Computed values

Formula  Space group  Theory  Excess of the least direct gap over the band gap by DD-r2SCANH [eV]
Sr2CaBr6  Pnnm, no. 58  DD-r2SCANH with spin-orbit coupling  0.00
caesium telluride  Pnma, no. 62  DD-r2SCANH with spin-orbit coupling  0.00
LiCuO  I4/mmm  DD-r2SCANH with spin-orbit coupling  0.67
Rb(ClO4)Ne  Cmcm  DD-r2SCANH with spin-orbit coupling  0.00
TlOBr  R-3m, no. 166  DD-r2SCANH with spin-orbit coupling  0.02
magnesium tetrafluoroborate  P2_1, no. 4  DD-r2SCANH  0.05
Mg3ZnS4  Pmn2_1, no. 31  DD-r2SCANH with spin-orbit coupling  0.00
LaTeBr  P4/nmm, no. 129  DD-r2SCANH with spin-orbit coupling  0.00
strontium orthotitanate  P2_1/c, no. 14  DD-r2SCANH with spin-orbit coupling  0.04
strontium oxychloride  P6_3mc, no. 186  DD-r2SCANH with spin-orbit coupling  0.09
zirconium(IV) sulfide  P-3m1, no. 164  DD-r2SCANH with spin-orbit coupling  0.75
HZO  Pm, no. 6  DD-r2SCANH with spin-orbit coupling  0.27
KClO4  P6222  DD-r2SCANH  0.00
RbAlF4  P4/mbm  DD-r2SCANH with spin-orbit coupling  0.17
Al2Si3O8F2  Cm, no. 8  DD-r2SCANH  0.02
Li5CuTe3  P3m1, no. 156  DD-r2SCANH with spin-orbit coupling  0.26
anatase titania  I4_1/amd, no. 141  DD-r2SCANH  0.34
Zr2Br3Cl  Pm, no. 6  DD-r2SCANH with spin-orbit coupling  0.40
Sr3SnTeS7  P63  DD-r2SCANH with spin-orbit coupling  0.02
barium zinc pyrophosphate  C2, no. 5  DD-r2SCANH with spin-orbit coupling  0.46
Na4LiF5  I4/mmm  DD-r2SCANH  0.00
lithium orthotantalate  P6_3mc, no. 186  DD-r2SCANH with spin-orbit coupling  0.08
KSbTe2  R-3m, no. 166  DD-r2SCANH with spin-orbit coupling  0.37
KCuSe  I4/m, no. 87  DD-r2SCANH with spin-orbit coupling  0.00
K3NCl6  C2/m, no. 12  DD-r2SCANH  0.00
9R-barium metasilicate  -  DD-r2SCANH with spin-orbit coupling  0.27
FrAuO2  Cmcm, no. 63  DD-r2SCANH with spin-orbit coupling  0.38
SrCu2SiS4  I-42m, no. 121  DD-r2SCANH with spin-orbit coupling  0.00
Ba3Bi2TeO9  C2  DD-r2SCANH with spin-orbit coupling  0.04
LaPCl  P21/c  DD-r2SCANH with spin-orbit coupling  0.51
lithium chromate  Fd-3m, no. 227  DD-r2SCANH  0.00
NaAg3Bi2O6  P6_322, no. 182  DD-r2SCANH with spin-orbit coupling  0.05